transition-state theory on rev-vdW-DF2//r²SCAN+rVV10 gives tetrakis(dimethylamido)hafnium adsorbed on a full inhibitor layer of methanethiol (bound by MeSH → CH3S* + ½ H2; 6.3 per nm²), less one molecule per cell, on Ru (0001), bare (10 Pa gas pressure, 1.57 nm² cell) (remark: not checked against measurements; the inhibitors move aside, over an unknown barrier; with estimated vibrations) a log10 of the equilibrium site occupancy (fraction of sites) by the intact molecule at 250 °C, neglecting reactions of -16.2.
RPBE + harmonic transition-state theory on rescaled rev-vdW-DF2 geometries and vibrations predicts that outward diffusion of O at the Ni/Si-terminated NiSi(111) surface (axes b < a < c, 1.3 O atoms/nm², from its most stable site 2.15 to 4.3 Å deep to that up to 2.15 Å deep) (remark: not checked against measurements; a lower minimum on the inner side makes the barrier from there higher; rough, as the saddle is mainly a motion of other atoms; the saddle leads to a state with a displaced host atom) has a decadic logarithm of the 200 °C rate coefficient in s⁻¹ of 6.2, a decadic logarithm of the 300 °C rate coefficient in s⁻¹ of 7.4 and a decadic logarithm of the 400 °C rate coefficient in s⁻¹ of 8.2.
LAK on r²SCAN geometries gives the nearest metal to an H on metal at an O vacancy holding one H (charge -1; with two electrons trapped on metals) in amorphous InGaZnO<sub>4</sub> quenched at 270 K/ps (remark: such values missed their lab check; a learned potential made the glass; most sites may ionize in a larger cell; some sites aren't minima in HSE06; some sites include a lasting rearrangement of the glass; most sites are probably less stable than at charge +1) a ⁷¹Ga QCC magnitude (C_Q), avg. of 13 sites where the metal is Ga of 21.9 MHz, a minimum magnitude of C_Q(⁷¹Ga) over 13 such Ga sites of 7.8 MHz, a largest magnitude of the ⁷¹Ga quadrupole coupling constant C_Q over 13 sites where the metal is Ga of 38.9 MHz, a 1σ spread of the ⁷¹Ga NQCC (C_Q, absolute value) across 13 Ga-occupied sites of 7.8 MHz, a size of the quadrupole coupling C_Q of ⁷¹Ga (mean over the 9 sites where it's bonded to 3 O and 1 H) of 23.7 MHz and a size of the quadrupole coupling C_Q of ⁷¹Ga (mean over the 3 sites where it's bonded to 4 O and 1 H) of 18.1 MHz.
r²SCAN+rVV10 gives a-TiO<sub>2</sub> (cell size: 108 atoms, number of cells: 5) (remark: a learned potential made the glass) a density of 3.84 g/cm³.
r²SCAN+rVV10//rev-vdW-DF2 gives the reaction MoCl<sub>4</sub>* + B* → MoCl<sub>3</sub>* + BCl* on Mo(110) precovered with 23.2 B per nm² (1.12 nm² surface supercell) (remark: the same calculation in rev-vdW-DF2 missed its lab check on clean surfaces' barriers; an adsorbed state may be short-lived; the barrier may be too high, as the path starts above the reactants' lowest state) an E<sub>act</sub> vs. separately adsorbed reactants of 1.23 eV.
transition-state theory on optB88-vdW//r²SCAN+rVV10 predicts that bis(cyclopentadienyl)ruthenium adsorbed on bare (001) face of TiSi<sub>2</sub> in the C54 structure (Strukturbericht notation) (1.57 nm² surface unit cell) (remark: not checked against measurements; includes a rearrangement of the surface; the adsorbed molecule has a nearly broken bond; the slab has a lower form) has an E<sub>a</sub>(molecular desorption, 250 °C) in the Arrhenius rate law of 2.17 eV, a log10 of the molecular desorption rate constant in s⁻¹ at 150 °C of -9.0, a log10 of the molecular desorption rate constant in s⁻¹ at 250 °C of -4.1, a log10 of the molecular desorption rate constant in s⁻¹ at 350 °C of -0.7 and a log10 of the molecular desorption rate constant in s⁻¹ at 450 °C of 1.6.
ωB97X-D3(BJ) gives gaseous ZrF2(NH2)⁺ (singlet, cation of: amidodifluorozirconium) a ZPE of 0.805 eV, a lowest harmonic vibrational wavenumber of 94 cm-1 and a largest harmonic wavenumber of 3585 cm-1.
ωB97M-V//r²SCAN+rVV10 gives the reaction N-AlMe2* + NH3 → N-AlMe(NH2)* + CH4 (co-reactant's ligand exchange; following N-H* + AlMe3 → N-AlMe2* + CH4; the grafted Al is bonded to one N and one NH2 of the surface) on AlN(10-10) with Al-NH<sub>2</sub> and N-H surface groups, one on each top Al and N atom (surface cell area 0.93 nm²) (remark: r2SCAN+rVV10 missed its lab check on barriers; a higher saddle may lie on the way) a transition-state energy relative to the adsorbed state of 1.82 eV, a TS energy vs. separated reactants of 1.44 eV and an activation energy of the reverse reaction starting from the adsorbed products of 2.09 eV.